Simulation summary

With r2SCAN+SOC, we obtain for YZrIr₂Al (I4̄m2, tetragonal) a density of states within about 0.2 eV of the Fermi energy of 0.657 states/eV per atom.